Calculated properties

## TaOI₃ in C2/m, element: O
BSE on r2SCAN results
depth of the O K edge's first peak under the conduction band by the Bethe-Salpeter equation: 0.1 eV
linear dichroism of the O K edge: 4.26 Mb

## Bi2OI4 in P-1, element: O
BSE on r2SCAN results
depth of the O K edge's first peak under the conduction band by the Bethe-Salpeter equation: -1.0 eV
linear dichroism of the O K edge: 3.43 Mb